Crystal & System & Theory & Remark & Segregation energy from an interstitial site in bulk Cu (negative if bound) (most stable site) [eV] \\
\hline
B impurity at the Σ5 (210)[001] symmetric tilt grain boundary in face-centered cubic Cu & areal solute density 1/0.86 nm⁻² & r²SCAN & this method missed its lab check & -1.61 \\
C at the coincidence interface of Cu(111) with N-terminated TiN(111) & one solute atom per 0.66 nm², matched at 4:3 surface cells, rotated by 30°, TiN strained by -2.4% and -2.4% & r²SCAN & not checked against measurements; an idealized interface, with no sites tried inside the TiN & -0.05 \\
C at the coincidence-lattice interface between Cu(111) and Si-terminated 3C-SiC(111) & area per solute 0.72 nm², supercell with 13:9 surface cells, rotation angle 13.9°, in-plane strains in SiC of -1.4% and -1.4% & r²SCAN & not checked against measurements; an idealized interface, with no sites tried inside the SiC & -0.34 \\
Cu(111)/double-layer graphene coincidence interface containing C & 0.66 nm² per solute atom, 12:13 coincidence of surface unit cells, 16.1° in-plane rotation, strain in graphene of -1.5% and -1.5% & RPBE+D4 & not checked against measurements; an idealized interface, with no sites tried inside the graphene & -0.31 \\